{"formula": "ZnAs2F12", "sg": "P-1", "case": "chlorine substituting for fluorine (site 6 of 6), 1 in every 36 substituted", "xc": "r2SCAN+D3(BJ)", "remark": "doubtful: it includes the strain energy of another functional's geometry", "substitution energy [eV]": 2.24}
{"formula": "PtAgCu5Al(11-20) surface", "sg": "R3m", "case": "4.2 Å thick layer", "xc": "HSE06", "remark": "doubtful: it includes the strain energy of another functional's geometry", "surface energy [J/m2]": 1.22}
{"formula": "Fe2NiGa", "sg": "I4/mmm", "xc": "BEEF-vdW", "remark": "doubtful: it includes the strain energy of another functional's geometry", "formation energy [eV/atom]": -0.13}
{"formula": "K2SnBr4(100) surface", "sg": "C2/m", "case": "18.6 Å thick layer", "xc": "HSEsol", "computed smallest direct gap [eV]": 3.267}